Simulation summary

tetragonal PdCrO4 in I4_1md by r2SCAN => mean Bader basin volume (Pd) 10.6 Å³, mean Bader basin volume (Cr) 6.8 Å³, mean Bader basin volume (O) 10.6 Å³
tetragonal BaPtIn2Sn in I4mm by r2SCAN => mean Bader basin volume (Ba) 27.5 Å³, mean Bader basin volume (Pt) 29.1 Å³, mean Bader basin volume (In) 24.0 Å³, mean Bader basin volume (Sn) 30.9 Å³
tetragonal FeRhIr in I4mm by r2SCAN => mean Bader basin volume (Fe) 9.8 Å³, mean Bader basin volume (Rh) 14.5 Å³, mean Bader basin volume (Ir) 15.9 Å³
rhombohedral KBa2InI6 in R3 by r2SCAN+rVV10 => mean Bader basin volume (K) 23.0 Å³, mean Bader basin volume (Ba) 30.1 Å³, mean Bader basin volume (In) 33.3 Å³, mean Bader basin volume (I) 59.1 Å³